Q: What does r2SCAN meta-GGA give for MgZnO$_2$ (Pmc21) with 6.25% of the Mg sites occupied by Mo (1.3×10²¹ cm⁻³) (ordered alloy, periodic array of neutral dopants, at the undoped r2SCAN lattice, site symmetry 1, no spin-orbit coupling) (remark: not checked against measurements; another form is close in energy, and other methods may prefer it)?
A: The second-lowest majority-spin Mo d conduction-band level, mean energy above the VBM is 4.36 eV, the second-lowest majority-spin Mo d resonant band minimum in the conduction band relative to the VBM is 4.02 eV, the upper edge of the second-lowest majority-spin Mo d resonance in the conduction band relative to the VBM is 4.97 eV, the occupation of the second-lowest resonant Mo d level in the conduction band, spin-majority channel is 0.0 % and the localisation on Mo of the next-to-lowest majority-spin Mo d level in the conduction band is 58 %.